Calculated properties

## *MoOF4 → *MoF4 + *O on Mo(110) predosed with oxygen to 10.7 atoms nm⁻², 1.12 nm² cell
RPBE//rev-vdW-DF2 results
remark: the layer rearranges into a higher form than its reference, and a lower one may exist; an adsorbed state may be short-lived; the layer has a lower arrangement that the search missed; the reactant is unbound in this method, so this means little
reaction barrier measured from the adsorbed reactant: 1.04 eV

## the reaction Ni(PF3)2* → Ni(PF3)* + PF3* on Al-terminated Ni2Al3(10-11)
optB88-vdW//rev-vdW-DF2 results
remark: the same calculation in rev-vdW-DF2 missed its lab check
reaction barrier measured from the adsorbed reactant: 1.08 eV

## the reaction N2O* → NO* + N* on Rh(111) precovered with 1.9 (EtCp) per nm², 1.57 nm² cell
r2SCAN+rVV10//rev-vdW-DF2 results
remark: the same calculation in rev-vdW-DF2 missed its lab check on clean surfaces' barriers; the slab's lower magnetic state isn't used
reaction barrier measured from the adsorbed reactant: 0.60 eV
Ea,rev (from separately adsorbed products): 2.44 eV
TS energy vs. gas-phase reactant: -0.46 eV

## the reaction N(CH3)2* → CH3NCH2* + H* on Si-terminated Mo3Si(110) precovered with 8.9 C per nm², 1.35 nm² cell
rev-vdW-DF2 results
remark: this method missed its lab check on clean surfaces' barriers; the surface itself rearranges; the barrier may be too high, as the path starts above the reactants' lowest state; the layer rearranges into a higher form than its reference, and a lower one may exist; may include a further rebuilding of the surface
reaction barrier measured from the adsorbed reactant: 1.46 eV
Ea,rev (from separately adsorbed products): 0.94 eV

## CH2CH(ads) → C2H2(ads) + H(ads) on Al/Cu-terminated η2-CuAl(001) in the b < c < a axis setting
RPBE//rev-vdW-DF2 results
reaction barrier measured from the adsorbed reactant: 1.03 eV

## the reaction SiH2I2* → SiHI2* + H* on Si-terminated tetragonal MoSi2(112) precovered with 4.0 N(CH3)2 per nm², 1.24 nm² cell
r2SCAN+rVV10//rev-vdW-DF2 results
remark: the same calculation in rev-vdW-DF2 missed its lab check on clean surfaces' barriers
reaction barrier measured from the adsorbed reactant: 0.97 eV
TS energy vs. gas-phase reactant: 0.54 eV

## the reaction Al(CH3CH(CH2)CH3)3Cl* → Al(CH3CH(CH2)CH3)3* + Cl* on Al/Cu-terminated θ-CuAl2(101)
r2SCAN+rVV10//rev-vdW-DF2 results
remark: the same calculation in rev-vdW-DF2 missed its lab check
reaction barrier measured from the adsorbed reactant: 0.74 eV

## SiF* dissociation to F* and Si* on the Ir(100) surface
rev-vdW-DF2 results
remark: this method missed its lab check
reaction barrier measured from the adsorbed reactant: 2.31 eV

## the reaction SiHCl3* → SiHCl2* + Cl* on Si-terminated NbSi2(10-12) precovered with 13.7 Si per nm², 1.53 nm² cell
optB88-vdW//rev-vdW-DF2 results
remark: the same calculation in rev-vdW-DF2 missed its lab check on clean surfaces' barriers; the layer has a lower arrangement that the search missed
reaction barrier measured from the adsorbed reactant: 0.83 eV
TS energy vs. gas-phase reactant: 0.23 eV

## N2H4* dissociation to 2 NH2* on the Ru(0001) surface covered with 2.0 CH2CHCHCH2 per nm², 1.02 nm² cell
r2SCAN+rVV10//rev-vdW-DF2 results
remark: the same calculation in rev-vdW-DF2 missed its lab check on clean surfaces' barriers
reaction barrier measured from the adsorbed reactant: 0.46 eV
Ea,rev (from separately adsorbed products): 2.50 eV
ETS(covered) − ETS(clean), both relative to the gas phase: 0.67 eV

## dissociation of adsorbed CH3C(O)O into adsorbed CH3CO and O on Pt(111)
RPBE//rev-vdW-DF2 results
reaction barrier measured from the adsorbed reactant: 1.81 eV

## the reaction CoCp(CO)2* → Co(cyclo[CCHCHCHCH])(CO)2* + H* on Co/Si-terminated CoSi(100) precovered with 15.4 H per nm², 1.56 nm² cell
r2SCAN+rVV10//rev-vdW-DF2 results
remark: the same calculation in rev-vdW-DF2 missed its lab check on clean surfaces' barriers; the barrier may be too high, as the path starts above the reactants' lowest state; the slab's lower magnetic state isn't used
reaction barrier measured from the adsorbed reactant: 0.61 eV
TS energy vs. gas-phase reactant: -1.07 eV
ETS(covered) − ETS(clean), both relative to the gas phase: 1.36 eV

## the reaction TiF3* → TiF2* + F* on Si/Ti-terminated C54-TiSi2(131) (axes a < b < c)
r2SCAN+rVV10//rev-vdW-DF2 results
remark: the same calculation in rev-vdW-DF2 missed its lab check
reaction barrier measured from the adsorbed reactant: 1.16 eV

## RuH(PF3)* fragmentation step giving RuH* + PF3* on a RuAl(110) slab with an Al/Ru mixed termination
r2SCAN+rVV10//rev-vdW-DF2 results
remark: the same calculation in rev-vdW-DF2 missed its lab check; a ligand is bound by another atom than usual; the saddle has no imaginary mode on a rigid slab; the slab's lower magnetic state isn't used
reaction barrier measured from the adsorbed reactant: 0.17 eV

## elementary step COOH* → CO* + OH* over silicon-terminated ZrSi2(021) indexed with c < a < b
rev-vdW-DF2 results
remark: this method missed its lab check; the barrier may be too low, as DFT didn't follow the whole path
reaction barrier measured from the adsorbed reactant: 0.75 eV

## the reaction COOH* → CO* + OH* on Al-terminated D023-ZrAl3(110)
RPBE//rev-vdW-DF2 results
reaction barrier measured from the adsorbed reactant: 1.05 eV

## elementary step *CH2C(CH2)NH → *CH2C(CH2)N + *H on the Ni/Si-terminated (010) facet of NiSi in the cell setting with b < a < c
r2SCAN+rVV10//rev-vdW-DF2 results
remark: the same calculation in rev-vdW-DF2 missed its lab check
reaction barrier measured from the adsorbed reactant: 1.25 eV

## reaction CoCl2* → CoCl* + Cl* on Al/Co-terminated CoAl(110) precovered with 6.6 Cl per nm², 0.91 nm² cell
RPBE//rev-vdW-DF2 results
remark: the saddle has no imaginary mode on a rigid slab
reaction barrier measured from the adsorbed reactant: 0.50 eV
Ea,rev (from separately adsorbed products): 0.39 eV
TS energy vs. gas-phase reactant: -0.13 eV

## TaI5* → TaI4* + I* over Al-terminated Al3Ta(110) in the presence of 7.2 CH3 per nm², 1.4 nm² cell
rev-vdW-DF2 results
remark: this method missed its lab check on clean surfaces' barriers; the layer has a lower arrangement that the search missed; the layer rearranges into a higher form than its reference, and a lower one may exist; only an estimate, as no saddle converged
reaction barrier measured from the adsorbed reactant: 0.22 eV

## reaction Pt(CH3)3(Cp)* → Pt(CH3)2(Cp)* + CH3* on Si-terminated PtSi(011) (axes b < a < c) precovered with 5.7 I per nm², 1.58 nm² cell
optB88-vdW//rev-vdW-DF2 results
remark: the same calculation in rev-vdW-DF2 missed its lab check on clean surfaces' barriers; the surface itself rearranges
reaction barrier measured from the adsorbed reactant: 1.13 eV
TS energy vs. gas-phase reactant: 0.54 eV

## elementary step Rh(CH2CHCH2)(CO)2* → Rh(CH2CHCH)(CO)2* + H* over Al/Rh-terminated RhAl(110) with 15.8 Al adatoms per nm², 1.01 nm² cell
rev-vdW-DF2 results
remark: this method missed its lab check on clean surfaces' barriers; the surface itself rearranges
reaction barrier measured from the adsorbed reactant: 1.83 eV
TS energy vs. gas-phase reactant: -0.19 eV

## *SiClF2 → *SiF2 + *Cl on the Si/Ti-terminated Ti5Si3(0001) facet
rev-vdW-DF2 results
remark: this method missed its lab check; the program warned about an electronic state
reaction barrier measured from the adsorbed reactant: 0.78 eV

## TiBr4* → TiBr3* + Br* over Al-terminated Al3Ti(110) in the presence of 5.7 C2H5 per nm², 1.4 nm² cell
RPBE//rev-vdW-DF2 results
remark: the barrier may be too high, as the path starts above the reactants' lowest state; the program warned about an electronic state; the layer rearranges into a higher form than its reference, and a lower one may exist; only an estimate, as no saddle converged; the reactant is unbound in this method, so this means little
reaction barrier measured from the adsorbed reactant: 1.81 eV

## SiClOCH3* → SiOCH3* + Cl* on Si-terminated HfSi(210) (b < c < a)
optB88-vdW//rev-vdW-DF2 results
remark: the same calculation in rev-vdW-DF2 missed its lab check
reaction barrier measured from the adsorbed reactant: 0.03 eV